Calculated properties

Within OFR2, Cd2SnGeP3As (Cm, No. 8) (remark: doubtful: it includes the strain energy of another functional's geometry) is found to have a configurational energy (P1 ordering taken as zero) of 39.67 meV per atom.
Within SCAN, MgGaAlS3Se (Cc, No. 9) (remark: doubtful: it includes the strain energy of another functional's geometry) is found to have a configurational energy (P1 ordering taken as zero) of 39.10 meV per atom.